Q: What does r²SCAN on HSE06 geometries give for Re replacing Al (Re_Al) in AlN (charge +2, spin 1, about C3v symmetry, nucleus: N with 1 Re at 1.91 Å and 3 Al at 1.95 to 1.97 Å, 1.91 Å from the atom with the most spin, mean of 3 alike)?
A: The quadrupole coupling eQVzz/h of ¹⁴N is 1.06 MHz and the net spin on the atom (in its Voronoi cell) is 0.106 electrons.

Q: What does LAK on r²SCAN geometries give for an O atom (bonded to 2 In and 1 Ga; 3.29 Å from the defect) at an O vacancy holding two H (charge +2; as one H on metal and a hydroxyl; the missing O was bonded to 2 In and 1 Ga; nearest metals Ga at 1.8 Å, In at 2.1 Å, In at 2.5 Å, Ga at 2.9 Å and Zn at 3.1 Å) in amorphous phase of In-Ga-Zn-O with 2:3:1 cation stoichiometry (remark: such values missed their lab check; a learned potential made the glass)?
A: The quadrupole coupling C_Q of ¹⁷O is 4.82 MHz.

Q: What does rev-vdW-DF2 give for the surface reaction CH3CNHCH3_ads → CH3CNHCH2_ads + H_ads on CoSi2(110), Co/Si termination (remark: this method missed its lab check)?
A: The activation barrier from the adsorbed reactant is 0.92 eV.

Q: What does r²SCAN+rVV10 give for the band of the O-H stretch of OH bonded to Hf (the highest in wavenumber of 3 such; one mode per cell) at the reacting site before the step Hf-O-H* + SiMe3(NMe2) → Hf-O-SiMe3* + HNMe2 (earlier: HfCl4 binds at O-H and loses Cl as HCl, then H2O replaces the grafted group's Cl with OH, releasing HCl (three times)) on α-cristobalite SiO2(101) with 4.9 single silanols per nm² (1.6 nm² cell)?
A: The mean length of the stretching bonds is 0.954 Å and the Cartesian force constant between the bond's two atoms (along the bond) is 53.3 eV/Å².

Task: estimate the HSE06 result for interstitial H near the interface of amorphous Al2O3 on amorphous SiO2 (1.5 Å into the amorphous Al2O3 from interface 1, bonded to 1 O at charge +1, bonded to 2 Al at charge -1, Fermi level at the VBM of amorphous Al2O3, against H2 molecules) (remark: one site in one model; its depth differs with its charge; not checked against measurements).
Answer: formation energy (charge +1) -3.13 eV and formation energy (charge -1) 4.48 eV

Task: estimate the rev-vdW-DF2 on r²SCAN+rVV10 geometries result for one Cd atom on defect-free freestanding single-layer 1T-HfS2 (remark: not checked against measurements; may not be converged).
Answer: barrier to pass through the sheet from where it lands 4.71 eV

Task: estimate the HSE06 result for W replacing Hf complexed with Al replacing Hf (W_Hf–Al_Hf) in HfZrO4 [Pc, no. 7] (polar orthorhombic phase, Hf and Zr in alternate (001) planes, charge -1, spin 1, about C1 symmetry, nucleus: W with 7 O at 1.98 to 2.31 Å, part of the defect and with the most spin).
Answer: net spin on the atom (in its Voronoi cell) 1.514 electrons, net s spin on the atom (in its PAW sphere) 0.070 electrons, net p spin on the atom (in its PAW sphere) 0.005 electrons, net d spin on the atom (in its PAW sphere) 1.452 electrons and net f spin on the atom (in its PAW sphere) 0.001 electrons

Task: estimate the r2SCAN result for TiSi2 (Strukturbericht C54), (101) twin boundary, C on Si site (on the Si site 2.1 Å from the boundary plane, 1 solute atom per 0.80 nm², a < b < c setting) (remark: not checked against measurements).
Answer: segregation energy from its most stable form, off the lattice sites beside an empty Si site, in bulk TiSi2 (negative if bound) 0.08 eV

Task: estimate the HSE06 result for interstitial H complexed with Li replacing Ga (H_i–Li_Ga) in β-Ga2O3 [C2/m, no. 12] (charge 0, spin 1/2, on the Ga site with 4 O at a mean 1.84 Å, about C1 symmetry, nucleus: Ga with 4 O at 1.83 to 1.86 Å, 3.28 Å from the atom with the most spin) (remark: the isotropic part lacks core polarization).
Answer: principal ⁶⁹Ga hyperfine value (smallest in size) -15.8 MHz, principal ⁶⁹Ga hyperfine value (middle in size) -17.3 MHz and principal ⁶⁹Ga hyperfine value (largest in size) -17.5 MHz

Q: What does PBEsol give for the band of the rock of CH3 bonded to C (mixed with the wag of CH2 bonded to C and Zn; the 2nd highest in wavenumber of 5 such; one mode per cell) at the reacting site after the step ZnEt2 → ZnEt* + Et* on clean Mo(110) (cell area 1.1 nm²) (remark: such values missed their lab check in r2SCAN+rVV10; the product may have lower forms)?
A: The harmonic wavenumber is 1096 cm-1.

Task: estimate the PBEsol on HSE06 geometries result for Ni replacing Ti (Ni_Ti) in rutile (TiO2) (charge +2, spin 1, about Cs symmetry, nucleus: Ni with 6 O at 1.85 to 1.87 Å, part of the defect, 1.86 Å from the atom with the most spin) (remark: not checked against measurements; a lower, rearranged state exists; the ground state is unsure; not a gapped ground state in this method; the sign means little, as η is near 1).
Answer: quadrupole coupling eQVzz/h of ⁶¹Ni -13.2 MHz

Task: estimate the r2SCAN result for an In atom (with a share of the trapped electrons; neighbours O at 2.08, 2.25, 2.36 and 2.49 Å; nearest metal Zn at 2.76 Å; 1.8 Å from the defect) at an O vacancy with one H 4.4 Å away (charge -1; as H on metal; the missing O was bonded to 2 In and 2 Zn; the metals nearest to the vacant site are In at 1.8 Å, In at 2.0 Å, Zn at 2.2 Å, Zn at 3.2 Å and In at 3.5 Å) in a-InZnO (In:Zn = 2:1) (remark: not checked against measurements; a learned potential made the glass; the structure isn't a minimum in HSE06; it may ionize in a larger cell; metals trap two of the electrons, and in HSE06 such forms are almost never as stable as charge +1; without the cell's charged background, about 0.2 eV higher per unit of positive charge; with the core hole its sign may differ).
Answer: initial-state In 1s binding-energy shift (relative to its element's mean in the defect-free film) 0.46 eV and initial-state In 1s binding-energy shift (relative to the same atom without the defect) 0.54 eV